Simulation summary

compound; case; theory; remark; total electron-impact ionization cross section at 70 eV [Å²]; total electron-impact ionization cross section at 100 eV [Å²]; total electron-impact ionization cross section at 200 eV [Å²]; total electron-impact ionization cross section at 500 eV [Å²]; total electron-impact ionization cross section at 1000 eV [Å²]
gaseous MoO2Me; name: methyldioxomolybdenum; binary-encounter-Bethe (BEB) theory on Hartree-Fock orbitals with an ωB97M-V threshold; "not checked against measurements; Hartree-Fock's electronic state may differ from DFT's"; 9.35; 9.45; 7.95; 4.89; 3.03
gaseous Ir(PF3)4; name: tetrakis(trifluorophosphine)iridium; binary-encounter-Bethe (BEB) theory on Hartree-Fock orbitals with an ωB97M-V threshold; "not checked against measurements; Hartree-Fock's electronic state may differ from DFT's"; 22.1; 23.7; 21.7; 14.3; 9.08
gaseous Ti(SH)4; name: tetrakis(sulfanyl)titanium; binary-encounter-Bethe (BEB) theory on Hartree-Fock orbitals with an ωB97M-V threshold; "not checked against measurements; Hartree-Fock's electronic state may differ from DFT's"; 18.5; 17.5; 13.3; 7.54; 4.51
gaseous WO2(NMe2)2; name: bis(dimethylamido)dioxotungsten; binary-encounter-Bethe (BEB) theory on Hartree-Fock orbitals with an ωB97M-V threshold; "not checked against measurements; Hartree-Fock's electronic state may differ from DFT's"; 20.7; 20.7; 17.1; 10.3; 6.34
gaseous RhS2; name: rhodium disulfide; binary-encounter-Bethe (BEB) theory on Hartree-Fock orbitals with an ωB97M-V threshold; "not checked against measurements; its ionization threshold is unsure; Hartree-Fock's electronic state may differ from DFT's; a ground state's spin is unsure; a species has a lower, rearranged form"; 11.7; 11.3; 8.89; 5.21; 3.16
gaseous Si(OH)(OtBu)3; name: tris(tert-butoxy)(hydroxy)silane; binary-encounter-Bethe (BEB) theory on Hartree-Fock orbitals with an ωB97M-V threshold; not checked against measurements; 38.4; 38.3; 31.2; 18.6; 11.4
gaseous PO(OH)2; name: dihydroxooxophosphorus; binary-encounter-Bethe (BEB) theory on Hartree-Fock orbitals with an ωB97M-V threshold; not checked against measurements; 6.94; 7.15; 6.16; 3.85; 2.39
gaseous SO(OH); name: hydroxooxosulfur; binary-encounter-Bethe (BEB) theory on Hartree-Fock orbitals with an ωB97M-V threshold; not checked against measurements; 5.66; 5.78; 4.90; 3.03; 1.87
gaseous ZnH(OSiMe3); name: hydrido(trimethylsiloxo)zinc; binary-encounter-Bethe (BEB) theory on Hartree-Fock orbitals with an ωB97M-V threshold; not checked against measurements; 16.5; 16.2; 13.1; 7.97; 4.94
gaseous ScH(OMe)2; name: hydridodimethoxoscandium; binary-encounter-Bethe (BEB) theory on Hartree-Fock orbitals with an ωB97M-V threshold; "not checked against measurements; Hartree-Fock's electronic state may differ from DFT's"; 12.4; 12.3; 10.1; 6.10; 3.74
gaseous SiF2I; name: difluoroiodosilyl radical; binary-encounter-Bethe (BEB) theory on Hartree-Fock orbitals with an ωB97M-V threshold; not checked against measurements; 8.94; 8.68; 6.95; 4.16; 2.55
gaseous ZnF; name: zinc monofluoride; binary-encounter-Bethe (BEB) theory on Hartree-Fock orbitals with an ωB97M-V threshold; not checked against measurements; 3.76; 3.91; 3.60; 2.52; 1.68
gaseous PH2(OtBu); name: (tert-butoxy)phosphine; binary-encounter-Bethe (BEB) theory on Hartree-Fock orbitals with an ωB97M-V threshold; not checked against measurements; 15.5; 15.2; 12.1; 7.10; 4.31
gaseous SnMeI2; name: diiodo(methyl)tin; binary-encounter-Bethe (BEB) theory on Hartree-Fock orbitals with an ωB97M-V threshold; not checked against measurements; 17.1; 15.6; 11.3; 6.21; 3.66
gaseous GeF(dmamp); name: (1-dimethylamino-2-methyl-2-propoxo)fluorogermanium; binary-encounter-Bethe (BEB) theory on Hartree-Fock orbitals with an ωB97M-V threshold; not checked against measurements; 21.8; 21.7; 17.7; 10.6; 6.51
gaseous TeBr2; name: tellurium dibromide; binary-encounter-Bethe (BEB) theory on Hartree-Fock orbitals with an ωB97M-V threshold; not checked against measurements; 12.7; 11.7; 8.59; 4.74; 2.80
gaseous As2H4; name: diarsane; binary-encounter-Bethe (BEB) theory on Hartree-Fock orbitals with an ωB97M-V threshold; not checked against measurements; 9.61; 8.79; 6.37; 3.48; 2.05
gaseous MoHCl4; name: tetrachlorohydridomolybdenum; binary-encounter-Bethe (BEB) theory on Hartree-Fock orbitals with an ωB97M-V threshold; "not checked against measurements; Hartree-Fock's electronic state may differ from DFT's"; 16.1; 15.6; 12.3; 7.18; 4.33
gaseous InH2Me; name: dihydrido(methyl)indium; binary-encounter-Bethe (BEB) theory on Hartree-Fock orbitals with an ωB97M-V threshold; not checked against measurements; 8.03; 7.78; 6.24; 3.77; 2.33
gaseous SnBr2; name: tin dibromide; binary-encounter-Bethe (BEB) theory on Hartree-Fock orbitals with an ωB97M-V threshold; not checked against measurements; 12.0; 11.0; 8.06; 4.43; 2.61
gaseous IrBr4; name: iridium tetrabromide; binary-encounter-Bethe (BEB) theory on Hartree-Fock orbitals with an ωB97M-V threshold; "not checked against measurements; its ionization threshold is unsure; Hartree-Fock's electronic state may differ from DFT's; a ground state's spin is unsure"; 19.3; 18.4; 14.2; 8.14; 4.89
gaseous SnMe3Ph; name: trimethyl(phenyl)tin; binary-encounter-Bethe (BEB) theory on Hartree-Fock orbitals with an ωB97M-V threshold; not checked against measurements; 25.2; 24.3; 18.9; 10.9; 6.59
gaseous Ir(O2CH); name: (formato)iridium; binary-encounter-Bethe (BEB) theory on Hartree-Fock orbitals with an ωB97M-V threshold; "not checked against measurements; Hartree-Fock's electronic state may differ from DFT's; a ground state's spin is unsure"; 10.8; 10.8; 9.01; 5.54; 3.42
gaseous MoOCl3; name: trichlorooxomolybdenum; binary-encounter-Bethe (BEB) theory on Hartree-Fock orbitals with an ωB97M-V threshold; "not checked against measurements; Hartree-Fock's electronic state may differ from DFT's"; 13.4; 13.2; 10.7; 6.34; 3.86
gaseous Ir(N2); name: (dinitrogen)iridium; binary-encounter-Bethe (BEB) theory on Hartree-Fock orbitals with an ωB97M-V threshold; "not checked against measurements; Hartree-Fock's electronic state may differ from DFT's"; 9.02; 8.83; 7.18; 4.34; 2.66
gaseous BMe2(OtBu); name: (tert-butoxy)dimethylborane; binary-encounter-Bethe (BEB) theory on Hartree-Fock orbitals with an ωB97M-V threshold; not checked against measurements; 19.1; 18.8; 15.1; 8.93; 5.43
gaseous GeI3; name: triiodogermyl radical; binary-encounter-Bethe (BEB) theory on Hartree-Fock orbitals with an ωB97M-V threshold; not checked against measurements; 18.3; 16.6; 11.9; 6.46; 3.79
gaseous GeH2Cl; name: chlorogermyl radical; binary-encounter-Bethe (BEB) theory on Hartree-Fock orbitals with an ωB97M-V threshold; not checked against measurements; 7.47; 6.98; 5.21; 2.91; 1.72
gaseous RuF; name: ruthenium monofluoride; binary-encounter-Bethe (BEB) theory on Hartree-Fock orbitals with an ωB97M-V threshold; "not checked against measurements; its ionization threshold is unsure; Hartree-Fock's electronic state may differ from DFT's"; 6.99; 7.05; 6.01; 3.77; 2.35
gaseous SiF2(NH3); name: amminedifluorosilicon; binary-encounter-Bethe (BEB) theory on Hartree-Fock orbitals with an ωB97M-V threshold; not checked against measurements; 7.41; 7.52; 6.38; 3.97; 2.47
gaseous TiCl3(NEt2); name: trichloro(diethylamido)titanium; binary-encounter-Bethe (BEB) theory on Hartree-Fock orbitals with an ωB97M-V threshold; "not checked against measurements; Hartree-Fock's electronic state may differ from DFT's"; 23.8; 23.3; 18.6; 10.9; 6.62
gaseous SrBr2; name: strontium dibromide; binary-encounter-Bethe (BEB) theory on Hartree-Fock orbitals with an ωB97M-V threshold; not checked against measurements; 12.6; 11.4; 8.20; 4.45; 2.61